Computed values

| Crystal | System | Method | Remark | Length of the new H-W bond in the product [Å] |
|---|---|---|---|---|
| a-WO<sub>3</sub> surface (4.1 OH nm⁻²) representing the native oxide of tungsten | reaction C5H13O3Si* + H2 → C5H14O3Si + H* at a full inhibitor layer of trimethoxy(propyl)silane (bound by Si(nPr)(OMe)3 + H* → SiC5H13O2* + CH4O; 2.0 per nm²), 1.46 nm² supercell | r²SCAN+rVV10 | one patch of a glass that a learned potential made; the reference surface relaxed to a lower form | 1.73 |